[AMSET without the carriers' screening of phonons (r2SCAN's bands fitted to HSE06's, with spin-orbit coupling)] tetragonal ordered Mg0.5Cd0.5SnP2 [#82]: POP share of the total electron scattering rate at 600 K (pure crystal) = 95 %, AMSET peak σS² along the most favourable axis divided by σS² along the least favourable axis at equal n-type doping and 600 K = 1.3, maximum n-type power factor along the best axis at 600 K (AMSET) = 8.7 μW/(cm K²), electrical conductivity at an electron concentration of 10¹⁹ cm⁻³ and 600 K (AMSET) = 354 S/cm, electron drift mobility μ computed using AMSET at a carrier density of 10¹⁹ cm⁻³ and 600 K = 221 cm2/V·s
[AMSET without the carriers' screening of phonons (r2SCAN's bands fitted to HSE06's, with spin-orbit coupling)] tetragonal ZnBeSi2P4 [#82]: POP share of the total electron scattering rate at 600 K (pure crystal) = 86 %, AMSET peak σS² along the most favourable axis divided by σS² along the least favourable axis at equal n-type doping and 600 K = 1.2, maximum n-type power factor along the best axis at 600 K (AMSET) = 63.1 μW/(cm K²), electrical conductivity at an electron concentration of 10¹⁹ cm⁻³ and 600 K (AMSET) = 166 S/cm, electron drift mobility μ computed using AMSET at a carrier density of 10¹⁹ cm⁻³ and 600 K = 103 cm2/V·s
[AMSET without the carriers' screening of phonons (r2SCAN's bands fitted to HSE06's, with spin-orbit coupling)] tetragonal ordered AlSb0.5P0.5 [#122]: POP share of the total electron scattering rate at 600 K (pure crystal) = 88 %, AMSET peak σS² along the most favourable axis divided by σS² along the least favourable axis at equal n-type doping and 600 K = 1.5, maximum n-type power factor along the best axis at 600 K (AMSET) = 33.7 μW/(cm K²), electrical conductivity at an electron concentration of 10¹⁹ cm⁻³ and 600 K (AMSET) = 129 S/cm, electron drift mobility μ computed using AMSET at a carrier density of 10¹⁹ cm⁻³ and 600 K = 81 cm2/V·s
[AMSET without the carriers' screening of phonons (r2SCAN's bands fitted to HSE06's, with spin-orbit coupling)] stannite HgCu2GeS4: POP share of the total electron scattering rate at 600 K (pure crystal) = 94 %, AMSET peak σS² along the most favourable axis divided by σS² along the least favourable axis at equal n-type doping and 600 K = 1.2, maximum n-type power factor along the best axis at 600 K (AMSET) = 6.1 μW/(cm K²), electrical conductivity at an electron concentration of 10¹⁹ cm⁻³ and 600 K (AMSET) = 188 S/cm, electron drift mobility μ computed using AMSET at a carrier density of 10¹⁹ cm⁻³ and 600 K = 117 cm2/V·s
[AMSET without the carriers' screening of phonons (r2SCAN's bands fitted to HSE06's, with spin-orbit coupling)] tetragonal ordered BeGe0.5Si0.5As2 [#82]: POP share of the total electron scattering rate at 600 K (pure crystal) = 97 %, AMSET peak σS² along the most favourable axis divided by σS² along the least favourable axis at equal n-type doping and 600 K = 1.5, maximum n-type power factor along the best axis at 600 K (AMSET) = 19.4 μW/(cm K²), electrical conductivity at an electron concentration of 10¹⁹ cm⁻³ and 600 K (AMSET) = 209 S/cm, electron drift mobility μ computed using AMSET at a carrier density of 10¹⁹ cm⁻³ and 600 K = 130 cm2/V·s
[AMSET without the carriers' screening of phonons (r2SCAN's bands fitted to HSE06's, with spin-orbit coupling)] monoclinic GaAgGe2Se6 [#9]: POP share of the total electron scattering rate at 600 K (pure crystal) = 93 %, AMSET peak σS² along the most favourable axis divided by σS² along the least favourable axis at equal n-type doping and 600 K = 2.1, maximum n-type power factor along the best axis at 600 K (AMSET) = 8.9 μW/(cm K²), electrical conductivity at an electron concentration of 10¹⁹ cm⁻³ and 600 K (AMSET) = 9 S/cm, electron drift mobility μ computed using AMSET at a carrier density of 10¹⁹ cm⁻³ and 600 K = 6 cm2/V·s
[AMSET without the carriers' screening of phonons (r2SCAN's bands fitted to HSE06's, with spin-orbit coupling)] tetragonal ordered CuGa0.5Al0.5S2 [#82]: POP share of the total electron scattering rate at 600 K (pure crystal) = 93 %, AMSET peak σS² along the most favourable axis divided by σS² along the least favourable axis at equal n-type doping and 600 K = 1.1, maximum n-type power factor along the best axis at 600 K (AMSET) = 5.8 μW/(cm K²), electrical conductivity at an electron concentration of 10¹⁹ cm⁻³ and 600 K (AMSET) = 126 S/cm, electron drift mobility μ computed using AMSET at a carrier density of 10¹⁹ cm⁻³ and 600 K = 79 cm2/V·s
[AMSET without the carriers' screening of phonons (r2SCAN's bands fitted to HSE06's, with spin-orbit coupling)] orthorhombic CdSiAsP [#24]: POP share of the total electron scattering rate at 600 K (pure crystal) = 96 %, AMSET peak σS² along the most favourable axis divided by σS² along the least favourable axis at equal n-type doping and 600 K = 1.4, maximum n-type power factor along the best axis at 600 K (AMSET) = 31.6 μW/(cm K²), electrical conductivity at an electron concentration of 10¹⁹ cm⁻³ and 600 K (AMSET) = 145 S/cm, electron drift mobility μ computed using AMSET at a carrier density of 10¹⁹ cm⁻³ and 600 K = 91 cm2/V·s
[AMSET without the carriers' screening of phonons (r2SCAN's bands fitted to HSE06's, with spin-orbit coupling)] hexagonal ordered In0.25Ga0.75Te [#186]: POP share of the total electron scattering rate at 600 K (pure crystal) = 90 %, AMSET peak σS² along the most favourable axis divided by σS² along the least favourable axis at equal n-type doping and 600 K = 3.4, maximum n-type power factor along the best axis at 600 K (AMSET) = 27.8 μW/(cm K²), electrical conductivity at an electron concentration of 10¹⁹ cm⁻³ and 600 K (AMSET) = 120 S/cm, electron drift mobility μ computed using AMSET at a carrier density of 10¹⁹ cm⁻³ and 600 K = 75 cm2/V·s
[AMSET without the carriers' screening of phonons (r2SCAN's bands fitted to HSE06's, with spin-orbit coupling)] tetragonal MgAg2SiSe4 [#82]: POP share of the total electron scattering rate at 600 K (pure crystal) = 89 %, AMSET peak σS² along the most favourable axis divided by σS² along the least favourable axis at equal n-type doping and 600 K = 1.0, maximum n-type power factor along the best axis at 600 K (AMSET) = 4.3 μW/(cm K²), electrical conductivity at an electron concentration of 10¹⁹ cm⁻³ and 600 K (AMSET) = 121 S/cm, electron drift mobility μ computed using AMSET at a carrier density of 10¹⁹ cm⁻³ and 600 K = 75 cm2/V·s
[AMSET without the carriers' screening of phonons (r2SCAN's bands fitted to HSE06's, with spin-orbit coupling)] tetragonal Al2SiTe [#122]: POP share of the total electron scattering rate at 600 K (pure crystal) = 88 %, AMSET peak σS² along the most favourable axis divided by σS² along the least favourable axis at equal n-type doping and 600 K = 2.1, maximum n-type power factor along the best axis at 600 K (AMSET) = 34.4 μW/(cm K²), electrical conductivity at an electron concentration of 10¹⁹ cm⁻³ and 600 K (AMSET) = 91 S/cm, electron drift mobility μ computed using AMSET at a carrier density of 10¹⁹ cm⁻³ and 600 K = 57 cm2/V·s
[AMSET without the carriers' screening of phonons (r2SCAN's bands fitted to HSE06's, with spin-orbit coupling)] Mg3HgTe4 [P-43m]: POP share of the total electron scattering rate at 600 K (pure crystal) = 98 %, AMSET peak σS² along the most favourable axis divided by σS² along the least favourable axis at equal n-type doping and 600 K = 1.0, maximum n-type power factor along the best axis at 600 K (AMSET) = 5.6 μW/(cm K²), electrical conductivity at an electron concentration of 10¹⁹ cm⁻³ and 600 K (AMSET) = 92 S/cm, electron drift mobility μ computed using AMSET at a carrier density of 10¹⁹ cm⁻³ and 600 K = 57 cm2/V·s
[AMSET without the carriers' screening of phonons (r2SCAN's bands fitted to HSE06's, with spin-orbit coupling)] orthorhombic ZrK2Se3 [#36]: POP share of the total electron scattering rate at 600 K (pure crystal) = 94 %, AMSET peak σS² along the most favourable axis divided by σS² along the least favourable axis at equal n-type doping and 600 K = 1000, maximum n-type power factor along the best axis at 600 K (AMSET) = 10.2 μW/(cm K²), electrical conductivity at an electron concentration of 10¹⁹ cm⁻³ and 600 K (AMSET) = 3 S/cm, electron drift mobility μ computed using AMSET at a carrier density of 10¹⁹ cm⁻³ and 600 K = 2 cm2/V·s
[AMSET without the carriers' screening of phonons (r2SCAN's bands fitted to HSE06's, with spin-orbit coupling)] monoclinic K2Sb4S7 [#15]: POP share of the total electron scattering rate at 600 K (pure crystal) = 91 %, AMSET peak σS² along the most favourable axis divided by σS² along the least favourable axis at equal n-type doping and 600 K = 105.6, maximum n-type power factor along the best axis at 600 K (AMSET) = 10.3 μW/(cm K²), electrical conductivity at an electron concentration of 10¹⁹ cm⁻³ and 600 K (AMSET) = 9 S/cm, electron drift mobility μ computed using AMSET at a carrier density of 10¹⁹ cm⁻³ and 600 K = 6 cm2/V·s
[AMSET without the carriers' screening of phonons (r2SCAN's bands fitted to HSE06's, with spin-orbit coupling)] orthorhombic CsSO2F [#62]: POP share of the total electron scattering rate at 600 K (pure crystal) = 96 %, AMSET peak σS² along the most favourable axis divided by σS² along the least favourable axis at equal n-type doping and 600 K = 5.7, maximum n-type power factor along the best axis at 600 K (AMSET) = 0.2 μW/(cm K²), electrical conductivity at an electron concentration of 10¹⁹ cm⁻³ and 600 K (AMSET) = 0.00 S/cm, electron drift mobility μ computed using AMSET at a carrier density of 10¹⁹ cm⁻³ and 600 K = 0.0 cm2/V·s
[AMSET without the carriers' screening of phonons (r2SCAN's bands fitted to HSE06's, with spin-orbit coupling)] orthorhombic CuLa2CsSe4 [#63]: POP share of the total electron scattering rate at 600 K (pure crystal) = 98 %, AMSET peak σS² along the most favourable axis divided by σS² along the least favourable axis at equal n-type doping and 600 K = 80.8, maximum n-type power factor along the best axis at 600 K (AMSET) = 7.8 μW/(cm K²), electrical conductivity at an electron concentration of 10¹⁹ cm⁻³ and 600 K (AMSET) = 11 S/cm, electron drift mobility μ computed using AMSET at a carrier density of 10¹⁹ cm⁻³ and 600 K = 7 cm2/V·s
[AMSET without the carriers' screening of phonons (r2SCAN's bands fitted to HSE06's, with spin-orbit coupling)] orthorhombic Sr3P4 [#43]: POP share of the total electron scattering rate at 600 K (pure crystal) = 95 %, AMSET peak σS² along the most favourable axis divided by σS² along the least favourable axis at equal n-type doping and 600 K = 4.3, maximum n-type power factor along the best axis at 600 K (AMSET) = 16.3 μW/(cm K²), electrical conductivity at an electron concentration of 10¹⁹ cm⁻³ and 600 K (AMSET) = 14 S/cm, electron drift mobility μ computed using AMSET at a carrier density of 10¹⁹ cm⁻³ and 600 K = 9 cm2/V·s
[AMSET without the carriers' screening of phonons (r2SCAN's bands fitted to HSE06's, with spin-orbit coupling)] orthorhombic TaCu2RbS4 [#40]: POP share of the total electron scattering rate at 600 K (pure crystal) = 96 %, AMSET peak σS² along the most favourable axis divided by σS² along the least favourable axis at equal n-type doping and 600 K = 13.5, maximum n-type power factor along the best axis at 600 K (AMSET) = 3.2 μW/(cm K²), electrical conductivity at an electron concentration of 10¹⁹ cm⁻³ and 600 K (AMSET) = 1 S/cm, electron drift mobility μ computed using AMSET at a carrier density of 10¹⁹ cm⁻³ and 600 K = 1 cm2/V·s
[AMSET without the carriers' screening of phonons (r2SCAN's bands fitted to HSE06's, with spin-orbit coupling)] rhombohedral MgCaS2 [#166]: POP share of the total electron scattering rate at 600 K (pure crystal) = 98 %, AMSET peak σS² along the most favourable axis divided by σS² along the least favourable axis at equal n-type doping and 600 K = 1.1, maximum n-type power factor along the best axis at 600 K (AMSET) = 8.4 μW/(cm K²), electrical conductivity at an electron concentration of 10¹⁹ cm⁻³ and 600 K (AMSET) = 22 S/cm, electron drift mobility μ computed using AMSET at a carrier density of 10¹⁹ cm⁻³ and 600 K = 13 cm2/V·s
[AMSET without the carriers' screening of phonons (r2SCAN's bands fitted to HSE06's, with spin-orbit coupling)] BiAuSe [Pca21]: POP share of the total electron scattering rate at 600 K (pure crystal) = 92 %, AMSET peak σS² along the most favourable axis divided by σS² along the least favourable axis at equal n-type doping and 600 K = 2.1, maximum n-type power factor along the best axis at 600 K (AMSET) = 46.2 μW/(cm K²), electrical conductivity at an electron concentration of 10¹⁹ cm⁻³ and 600 K (AMSET) = 294 S/cm, electron drift mobility μ computed using AMSET at a carrier density of 10¹⁹ cm⁻³ and 600 K = 175 cm2/V·s
[AMSET without the carriers' screening of phonons (r2SCAN's bands fitted to HSE06's, with spin-orbit coupling)] tetragonal InCu2BS4 [#82]: POP share of the total electron scattering rate at 600 K (pure crystal) = 92 %, AMSET peak σS² along the most favourable axis divided by σS² along the least favourable axis at equal n-type doping and 600 K = 1.2, maximum n-type power factor along the best axis at 600 K (AMSET) = 5.9 μW/(cm K²), electrical conductivity at an electron concentration of 10¹⁹ cm⁻³ and 600 K (AMSET) = 113 S/cm, electron drift mobility μ computed using AMSET at a carrier density of 10¹⁹ cm⁻³ and 600 K = 70 cm2/V·s
[AMSET without the carriers' screening of phonons (r2SCAN's bands fitted to HSE06's, with spin-orbit coupling)] monoclinic Hg2MgTe3 [#9]: POP share of the total electron scattering rate at 600 K (pure crystal) = 97 %, AMSET peak σS² along the most favourable axis divided by σS² along the least favourable axis at equal n-type doping and 600 K = 1.0, maximum n-type power factor along the best axis at 600 K (AMSET) = 3.4 μW/(cm K²), electrical conductivity at an electron concentration of 10¹⁹ cm⁻³ and 600 K (AMSET) = 266 S/cm, electron drift mobility μ computed using AMSET at a carrier density of 10¹⁹ cm⁻³ and 600 K = 166 cm2/V·s
[AMSET without the carriers' screening of phonons (r2SCAN's bands fitted to HSE06's, with spin-orbit coupling)] tetragonal CdBeSi2P4 [#82]: POP share of the total electron scattering rate at 600 K (pure crystal) = 89 %, AMSET peak σS² along the most favourable axis divided by σS² along the least favourable axis at equal n-type doping and 600 K = 1.1, maximum n-type power factor along the best axis at 600 K (AMSET) = 45.0 μW/(cm K²), electrical conductivity at an electron concentration of 10¹⁹ cm⁻³ and 600 K (AMSET) = 109 S/cm, electron drift mobility μ computed using AMSET at a carrier density of 10¹⁹ cm⁻³ and 600 K = 68 cm2/V·s
[AMSET without the carriers' screening of phonons (r2SCAN's bands fitted to HSE06's, with spin-orbit coupling)] orthorhombic MoRbSbO6 [#46]: POP share of the total electron scattering rate at 600 K (pure crystal) = 90 %, AMSET peak σS² along the most favourable axis divided by σS² along the least favourable axis at equal n-type doping and 600 K = 8.9, maximum n-type power factor along the best axis at 600 K (AMSET) = 2.3 μW/(cm K²), electrical conductivity at an electron concentration of 10¹⁹ cm⁻³ and 600 K (AMSET) = 0.00 S/cm, electron drift mobility μ computed using AMSET at a carrier density of 10¹⁹ cm⁻³ and 600 K = 0.0 cm2/V·s